Calculated properties

- monoclinic HfO2 in P21/c, Lu on Hf's site next to interstitial Li, charge +1, spin 1/2, about C1 symmetry: DD-PBE0 on HSE06 geometries sum of Hf atomic spin populations -0.04 electrons, sum of Li atomic spin populations 0.00 electrons, sum of Lu atomic spin populations 0.00 electrons, sum of O atomic spin populations 1.04 electrons
- acid hydrolysis of the In–As bond in the InAs cluster model In(OH)2(H2O)-AsH2 by aqueous H3O⁺, 3 further explicit waters, etchant at 1 mol/L, hydrolysis: ωB97M-V/C-PCM//B3LYP-D4 (remark: this method missed its lab check; the change with temperature is unreliable; the metal has fewer neighbors than in many solids, so may react far more easily than its film; the metal may hold too few waters; ωB97M-V's barriers on metals are below measured ones) log10(k_Eyring/s⁻¹) per bond at 80 °C with 1 mol/L etchant -3.5, log10(k_Eyring/s⁻¹) per bond at 160 °C with 1 mol/L etchant -0.5
- V_O near the SiO2/Si0.5Ge0.5(001) interface, Si0.5Ge0.5 strained to Si, 0.9 Å into the Si0.5Ge0.5 from interface 1, total charge 0, reaction: Si-Si + HF → Si-F + H-Si: r2SCAN+rVV10 (remark: one path at one site in one model; the reactants have a lower arrangement; not checked against measurements) forward reaction barrier 0.75 eV, energy difference between final and initial states, E_f − Ei -1.65 eV
- the reaction TiBr4* + SiI3* → TiBr3* + SiBrI3* on Si-terminated C49-TiSi2(021) (axes a < c < b): optB88-vdW//rev-vdW-DF2 (remark: the same calculation in rev-vdW-DF2 missed its lab check; an adsorbed state has a lower form, perhaps behind a barrier; the surface itself rearranges; an adsorbate has partly split; close to its periodic image, so may depend on the cell's size; only an estimate, as no saddle converged; further bonds break past the saddle) ΔE‡ from the separately adsorbed reactants 0.91 eV
- amorphous In-Ga-Zn oxide (In:Ga:Zn = 3:2:1), O atom (bonded to 2 Ga and 1 Zn; 3.09 Å from the defect) at an O vacancy (charge +2; the missing O was bonded to 1 In and 2 Ga; nearest metals In at 1.9 Å, Ga at 2.2 Å, Ga at 2.7 Å, Ga at 3.4 Å and Ga at 3.5 Å): r2SCAN (remark: not checked against measurements; a learned potential made the glass; includes a lasting rearrangement of the glass; without the cell's charged background, about 0.2 eV higher per unit of positive charge; with the core hole its sign may differ) initial-state chemical shift of the O 1s binding energy from its mean in the defect-free film 0.14 eV, defect-induced initial-state shift in the O 1s binding energy of the same atom 0.08 eV
- beta-Ga2O3, S–vacancy complex (S(O)–v(O)), on the O site with 3 Ga neighbours at a mean 1.91 Å and the O site with 3 Ga neighbours at a mean 1.87 Å, net spin 1 μB at charge +1 and 0 μB at charge 0, in a metastable form at charge +1: HISS (remark: one charge is never the lowest (negative U); such values missed their lab check) Eem^vert (e⁻ capture, initial q = +1) 1.28 eV, Franck-Condon photoionization energy for electron release from charge 0 3.97 eV
- cubic diamond (C), Be substitutional, charge +1, spin 3/2, about Td symmetry, nucleus: C with 3 C at 1.51 Å and 1 Be at 1.70 Å, 1.7 Å from the atom with the most spin, mean of 4 alike: HSE06 A_iso(¹³C) 16.2 MHz, b(¹³C) (where A∥ = a + 2b) 12.0 MHz, spin-up minus spin-down electron count in the atom's Voronoi cell 0.292 electrons, site-projected net spin of s character (PAW sphere) 0.013 electrons, integrated p spin density inside the atomic PAW sphere 0.200 electrons
- monoclinic ZrO2 in No. 14, Er incorporated on the Zr sublattice: HSE06 (remark: not checked against measurements) q_max (stable charge states) 2 e, lowest stable charge state q -1 e
- amorphous phase of In-Ga-Zn-O with 5:1:6 cation stoichiometry, Zn atom (bonded to 4 O; 2.40 Å from the defect) at interstitial H (charge -1; as a hydroxyl; nearest metals Zn at 2.3 Å, Zn at 2.4 Å, Zn at 2.5 Å, In at 2.5 Å and Zn at 2.8 Å): r2SCAN (remark: not checked against measurements; a learned potential made the glass; it may ionize in a larger cell; metals trap two of the electrons, and in HSE06 such forms are almost never as stable as charge +1; without the cell's charged background, about 0.2 eV higher per unit of positive charge; with the core hole its sign may differ) initial-state chemical shift of the Zn 1s binding energy from its mean in the defect-free film -0.25 eV, defect-induced initial-state shift in the Zn 1s binding energy of the same atom -0.34 eV
- zinc-blende BP in F-43m, Gd on B's site: DD-RSH-CAM (remark: not converged with the cell's size; 4f levels left out) (+1/0) donor level above the valence band 0.39 eV, (+1/0) donor level below the conduction band 1.56 eV
- cleavage of the Si–O bond in Si(OH)F2-OH by aqueous HF2⁻, 3 further explicit waters, etchant at 1 mol/L, associative path: r2SCAN-D4/SMD//B3LYP-D4 (remark: this method missed its lab check) free energy of the third transition state (Si-O bond breaking) with respect to the isolated reactants at 25 °C 14.6 kJ mol⁻¹, G(product complex) − G(separated reactants) at 25 °C -25.6 kJ mol⁻¹
- N vacancy in the interfacial region of pseudomorphic Al0.5Ga0.5N on GaN(0001), 6.0 Å into the Al0.5Ga0.5N from interface 1, the Ga face, (0001), of GaN against Al0.5Ga0.5N, at a site bonded to 2 Al + 2 Ga, Fermi level at the VBM of GaN, against N2 molecules: HISS (remark: one site in one model; not checked against measurements) defect formation energy in charge state +3 -0.59 eV, defect formation energy in charge state +2 0.62 eV, defect formation energy in charge state +1 1.68 eV, defect formation energy in charge state 0 5.56 eV, defect formation energy in charge state -1 9.75 eV
- gas-phase ligand exchange RhCl3 + Si(CH3)3(N(CH3)2) → Rh(N(CH3)2)Cl2 + SiCl(CH3)3: ωB97X-D3(BJ) (remark: a ground state's spin is unsure) distance between the Rh and Cl atoms of the reacting bond in the first reactant 2.16 Å, Mayer bond index for the Rh-Cl bond that reacts in the first reactant 1.09, Rh Hirshfeld charge (first reactant) 0.47 e
- RuAl in No. 221, vacancy-mediated La diffusion, on Al's site, paired with a vacancy of Al: PBEsol on r2SCAN geometries (remark: the same calculation in r2SCAN missed its lab check; a structure wasn't relaxed in its final electronic state; an upper bound; the vacancy wasn't relaxed in its final electronic state) activation energy of diffusion at a fixed vacancy concentration 2.84 eV
- a-In-Ga-O (cation ratio In:Ga = 1:5), O atom (bonded to 1 In and 2 Ga; 3.00 Å from the defect) at an O vacancy (charge +2; the missing O was bonded to 1 In and 2 Ga; nearest metals Ga at 2.2 Å, In at 2.3 Å, Ga at 2.7 Å, Ga at 2.9 Å and Ga at 3.3 Å): r2SCAN (remark: not checked against measurements; a learned potential made the glass; without the cell's charged background, about 0.2 eV higher per unit of positive charge; with the core hole its sign may differ) initial-state chemical shift of the O 1s binding energy from its mean in the defect-free film 0.38 eV, defect-induced initial-state shift in the O 1s binding energy of the same atom 0.40 eV
- zinc-blende GaP in F-43m, Mg on Ga's site next to Mg on Ga's site, charge -1, spin 1/2, about C2v symmetry, nucleus: P with 2 Ga at 2.30 to 2.31 Å and 2 Mg at 2.49 to 2.50 Å, with the most spin: HSE06 (remark: probably depends on the cell's size; the isotropic part lacks core polarization) ³¹P isotropic hyperfine interaction a_iso 55.6 MHz, ³¹P dipolar HFC A_dip (A∥ = A_iso + 2A_dip) 127 MHz